First-principles data

According to DFT-LDA, Br substituting for S in Ag2ZnSnS4 (space group I-42m) (1 in 16) (remark: doubtful) has a net spin moment of the cell of 0.024 μB and a largest spin moment on one atom of 0.004 μB. At the DFT (PBEsol) level, N_O (next to 3 Mg and 1 Ti) in inverse spinel TiMg2O4 (space group Imma, #74) (1 in 16) shows a net spin moment of the cell of 1 μB and a largest spin moment on one atom of 0.552 μB. At the AM05 level, V_Bi^× (next to 3 I, 2 S and 1 Te) in a sheet of Bi2STeI2 (36-atom cell) shows a net spin moment of the cell of 1 μB and a largest spin moment on one atom of 0.497 μB. At the DFT (r2SCAN) level, P substituting for O (2-fold site) in NaInGe2O6 (space group C2/c) (1 in 24) shows a net spin moment of the cell of 1 μB and a largest spin moment on one atom of 0.437 μB. According to WC, B substituting for Si (site 2 of 3) in TiSi3O8 (space group P3) (1 in 9) has a net spin moment of the cell of 1 μB and a largest spin moment on one atom of 0.211 μB. According to DFT (r2SCAN), Fe_Ni (16-fold site) in Ni5U (space group F-43m, #216) (1 in 20) (remark: doubtful: the moment doesn't fit the electron count, so bands are partly filled on this k-mesh) has a net spin moment of the cell of 2.148 μB and a largest spin moment on one atom of 3.130 μB. At the DFT (r2SCAN) level, Ni substituting for Zn in stannite Cu2ZnSiTe4 (space group I-42m) (1 in 4) (remark: doubtful: the moment doesn't fit the electron count, so bands are partly filled on this k-mesh) shows a net spin moment of the cell of 1.333 μB and a largest spin moment on one atom of 0.866 μB. At the DFT (PBEsol) level, Cd_Ta in cubic double perovskite TaAlSr2O6 (1 in 4) (remark: doubtful: the moment doesn't fit the electron count, so bands are partly filled on this k-mesh) shows a net spin moment of the cell of 1.757 μB and a largest spin moment on one atom of 0.223 μB.